Simulation summary

compound  space group  case  functional  minimum r2SCAN+vdW frequency of the Γ-point optical and cell-doubling zone-boundary phonons [cm-1]
CuAg$_{3}$I$_{4}$  P$\bar{4}$3m, #215  element: Ag  r2SCAN+rVV10  17